Computed values

formula; space group; case; theory; remark; result
tetragonal TiRuAl₅; No. 123; -; r2SCAN meta-GGA; -; volume per atom 16.0 Å³/atom
Ni3Cu2; R-3m; at 8 GPa; DFT (PBEsol); -; volume per atom 10.3 Å³/atom
cubic CaTiF₆; No. 225; -; r2SCAN meta-GGA; -; "ρ 2.396 g/cm3; average distance from each atom to its closest neighbor 1.918 Å; lattice parameter along the a axis 8.241 Å; mean distance d_avg of the 6 nearest atoms from the Ca site 2.251 Å"
RuPt3; Pm-3m; -; HSE06 hybrid DFT; -; "DOS near EF (about ±0.2 eV) 0.972 states/eV per atom; average electron speed at the Fermi level 4.478 10⁵ m/s"
orthorhombic InAu₂Sb; No. 47; -; DFT-LDA; -; volume per atom 22.0 Å³/atom
Ni3Zn; Pm-3m; on the lattice of Ni3Al; DFT (PBEsol); -; lowest zone-centre optic mode frequency (negative when imaginary) 188.2 cm-1
CdGePBi; I212121; -; PET-OMat-S+D3(BJ) (machine-learned potential); without LO-TO splitting; highest optical phonon frequency at Γ 331 cm-1
HfZrIn; I4mm; -; HISS; -; calculated band gap 0.00 eV
tetragonal CdSnSe₂; No. 123; -; SevenNet-l3i5 (machine-learned potential); without LO-TO splitting; highest optical phonon frequency at Γ 121 cm-1
tetragonal GdSnN; No. 129; pressure: 1 GPa; DFT (PBEsol); without LO-TO splitting; highest optical phonon frequency at Γ 533 cm-1
tetragonal Sr₃PbSe₄; No. 123; -; r2SCAN meta-GGA; without LO-TO splitting; highest optical phonon frequency at Γ 159 cm-1
rhombohedral Sr₂Al₃Zn; No. 166; -; r2SCAN meta-GGA; -; "DOS near EF (about ±0.2 eV) 0.520 states/eV per atom; intraband plasma frequency ωp (isotropic average) 5.452 eV; ab-plane unscreened plasma frequency 5.636 eV; c-axis Drude plasma frequency 5.064 eV; direction-averaged ρλ 12.51 10⁻¹⁶ Ω m²; ρ0 × λ (∥ c) 14.78 10⁻¹⁶ Ω m²"
tetragonal MgZrZn; No. 129; +1.2% (001) biaxial strain; HSE12s; -; lowest zone-centre optic mode frequency (negative when imaginary) 85.28 cm-1
tetragonal CdHgZn₂S₄; No. 111; -; GLLB-SC; -; effective mass of electrons 0.15 m0
CuZnSn2O6; R3; -; r2SCAN meta-GGA; doubtful: the run may have ended in a false, metastable or unconverged electronic or spin state; lowest zone-centre optic mode frequency (negative when imaginary) -1482 cm-1
tetragonal BaAgO₂; No. 123; -; OFR2; -; volume per atom 16.3 Å³/atom